Computed values

crystal & symmetry & system & theory & remark & formation energy E$_{f}$ [eV] \\
\hline
Cd4Hg2SSe5 & R3 & neutral Hg vacancy (site 2 of 2), 24-atom cell, from the pure elements & r2SCAN+D3(BJ)-ATM & - & 2.70 \\
SrBa$_{4}$B$_{3}$N$_{6}$ & Im$\bar{3}$m & neutral O interstitial defect (O$_\text{i}$), 28-atom cell, from the pure elements & DFT (LDA) & doubtful: it includes the strain energy of another functional's geometry & -5.75 \\
TiZr$_{3}$O & Pm$\bar{3}$m & neutral Ti vacancy (V$_\text{Ti}$), 35-atom cell, from the pure elements & SevenNet-l3i5 (machine-learned potential) & - & -0.23 \\
GaInBAs$_{3}$ & P1 & neutral In vacancy (V$_\text{In}$) (site 2 of 2), 24-atom cell, from the pure elements & r2SCAN+D3(BJ) & doubtful: it includes the strain energy of another functional's geometry & 2.25 \\
Ga4Al3P4As3 & Imm2 & neutral P vacancy (site 1 of 4), 28-atom cell, from the pure elements & hybrid DFT (HSE06) & doubtful: it includes the strain energy of another functional's geometry & 4.49 \\
CuRh$_{2}$ & P$\bar{3}$m1 & neutral Rh vacancy (V$_\text{Rh}$), 27-atom cell, Rh-rich & DFT (r2SCAN) & - & 1.78 \\
ZnTe & P$\bar{3}$m1 & neutral Zn-on-Te antisite (Zn$_\text{Te}$), 36-atom cell, Zn-rich & PBEsol+D3(BJ) & doubtful: it includes the strain energy of another functional's geometry & 4.13 \\
CoC6N6H3 & P-31m & neutral N interstitial, 32-atom cell, from the pure elements & r2SCAN+rVV10 & - & 5.10 \\
MoTa$_{2}$Si$_{2}$C$_{5}$ & P3m1 & neutral Ta-on-Mo antisite (Ta$_\text{Mo}$), 40-atom cell, from the pure elements & AM05 & doubtful: it includes the strain energy of another functional's geometry & -0.90 \\
Mo$_{2}$HfO$_{8}$ & - & neutral O vacancy (V$_\text{O}$) (2-fold site) in a sheet, 33-atom cell, from the pure elements & SCAN & doubtful: it includes the strain energy of another functional's geometry & 5.49 \\
GaYF$_{6}$ & Fm$\bar{3}$m & neutral Y vacancy (V$_\text{Y}$), 32-atom cell, from the pure elements & DFT-PBEsol & - & 20.30 \\
Zr2Fe3Ge & P63/mmc & neutral Zr vacancy, 36-atom cell, from the pure elements & DFT (r2SCAN) & - & 2.93 \\